DFT results

Task: estimate the Stillinger-Weber (force field) result for Zn$_6$S$_5$Se [P$\bar{4}$m2] (+1.5% [110] uniaxial strain).
Answer: volume per atom 20.4 A^3/atom

Task: estimate the DFT-PBEsol result for IrCoAl$_2$ [P4/mmm].
Answer: net spin moment 0.06 μB per atom

Q: What does PET-MAD-S 1.6 (machine-learned potential) give for Zr$_4$AlN$_3$ [P6$_3$/mmc]?
A: The isotropic shear modulus μ (Hill approximation) is 112.4 GPa, the Hill Young's modulus E$_H$ is 274.2 GPa, the elastic modulus C$_{11}$ is 312.1 GPa, the elastic modulus C$_{12}$ is 90.26 GPa, the elastic modulus C$_{13}$ is 102.0 GPa and the elastic modulus C$_{33}$ is 261.3 GPa.

Q: What does HSEsol give for ordered Zr$_{0.8}$Hf$_{0.2}$O$_2$ [R$\bar{3}$m] ((0001) plane strained biaxially by +2%, remaining dimensions unchanged)?
A: The calculated smallest valence-to-conduction band gap at the same k-point is 5.175 eV.

Q: What does MACE-MPA-0 (machine-learned potential) give for ZnGeSi₂N₄ [I4̄] (under uniaxial strain of -3% in the [001] direction)?
A: The strain energy per atom is 2.881 meV per atom and the σ$_{uniaxial}$ (tensile > 0) is -2.609 GPa.

Task: estimate the DFT-PBE result for α-cristobalite silicon(IV) oxide (remark: doubtful: it includes the strain energy of another functional's geometry).
Answer: formation energy from the elements -2.64 eV per atom
In experiments on SiO2 (P41212), the formation enthalpy is -907.8 kJ/mol (alpha cristobalite, 298 K).

Q: What does DFT-PBEsol give for Ru$_5$Ni [P$\bar{6}$m2]?
A: The volume per atom is 12.9 A^3/atom.

Task: estimate the DFT-HSE06 result for GeSSe [Cc] (-3% uniaxial strain along [001]).
Answer: calculated band gap 2.87 eV

Task: estimate the DFT-r2SCAN result for InSn3 [Fm-3m].
Answer: density of electronic states g(E) within roughly 0.2 eV on either side of the Fermi level 0.573 states/eV per atom and mean magnitude of the group velocity on the Fermi surface 11.01 10⁵ m/s

Q: What does RPBE give for MnSnSe$_3$ [R3] (ferromagnetically ordered)?
A: The net spin moment is 0.70 μB per atom.

Task: estimate the DFT-PBEsol result for zincblende scandium(III) nitride.
Answer: D$_{calc}$ 3.437 g/cm^3, avg. NN distance r$_{NN}$ 2.099 Å, cell parameter a 4.848 Å and closest interatomic contact involving scandium 2.099 Å
In experiments on ScN (phase not stated), the density is 4.21 g/cm³ (theoretical density, cubic).

Q: What does DFT-PBEsol give for Fe2PtNi [Pmmm] (+1.5% biaxial strain in the (010) plane)?
A: The cell parameter a is 2.649 Å, the b is 3.558 Å, the cell length c is 5.225 Å, the D$_{calc}$ is 12.32 g/cm^3, the avg. NN distance r$_{NN}$ is 2.497 Å and the shortest Pt–neighbor distance in the first coordination shell is 2.613 Å.

Q: What does DFT-PBE give for zinc germanium dinitride [R3m] (+0.8% biaxial strain parallel to (0001))?
A: The lowest zone-centre optic mode frequency (negative when imaginary) is 123.4 1/cm.

Q: What does DFT-PBE give for a sheet of MoS3 (+0.75% uniaxial strain along a shortest lattice vector) (remark: doubtful: the cells may differ in a second way, such as a distortion that only some of them made, so their differences needn't come from the stated change)?
A: The hole effective mass (harmonic mean over directions) is 4.876 m_0 and the strain energy per atom is -0.079 meV per atom.

Task: estimate the DFT (LDA) result for MnFePd$_6$ [Fm$\bar{3}$m].
Answer: density of electronic states g(E) within roughly 0.2 eV on either side of the Fermi level 0.872 states/eV per atom and largest single-site spin moment (m$_{max}$) 3.610 μ_B

Q: What does DFT-PBE give for Y$_2$CdZrO$_6$ [P2$_1$/c]?
A: The formation energy from the elements is -2.93 eV per atom.

Q: What does vdW-DF-cx give for Nb2O5 [I4/mmm]?
A: The calculated band gap is 0.90 eV.
In the lab, Nb2O5 (U3O8 type) shows a band gap of 3.3 eV.

Task: estimate the PET-MAD-S 1.6 (machine-learned potential) result for potassium yttrium tetrafluoride [R$\bar{3}$m].
Answer: isotropic shear modulus μ (Hill approximation) 30.08 GPa, Hill Young's modulus E$_H$ 76.67 GPa, elastic modulus C$_{11}$ 112.1 GPa, elastic modulus C$_{12}$ 51.45 GPa, elastic modulus C$_{13}$ 29.65 GPa and elastic modulus C$_{33}$ 79.15 GPa

Task: estimate the DFT-r2SCAN result for NaLaSn$_2$O$_6$ [Fm$\bar{3}$m] (at a pressure of 5 GPa).
Answer: cell parameter a 7.983 Å, D$_{calc}$ 6.466 g/cm^3, avg. NN distance r$_{NN}$ 2.161 Å, shortest Sn–neighbor distance in the first coordination shell 1.996 Å, longest Sn–neighbour distance in the first coordination sphere 1.996 Å and volume change -2.632 %

Task: estimate the DFT (LDA) result for ordered Zr$_{0.5}$Ti$_{0.5}$Ge [P4/mmm].
Answer: incompressibility 125 GPa

Task: estimate the HSEsol result for Cu$_2$FI [Pmc2$_1$].
Answer: calculated band gap 2.43 eV

Q: What does DFT-PBEsol give for InGaAlSb$_3$ [Imm2] (+0.5% [001] uniaxial strain)?
A: The strain energy per atom is 0.119 meV per atom and the σ$_{uniaxial}$ (tensile > 0) is 0.240 GPa.

Task: estimate the PET-OMat-S (machine-learned potential) result for nickel(II) aluminate spinel (-0.75% [110] uniaxial strain).
Answer: strain energy per atom 0.399 meV per atom and σ$_{uniaxial}$ (tensile > 0) -1.694 GPa

Q: What does DFT-PBE give for ordered CdMnSe$_{0.5}$Te$_{1.5}$ [P3m1] (+0.5% [1$\bar{1}$00] uniaxial strain)?
A: The volume per atom is 25.6 A^3/atom.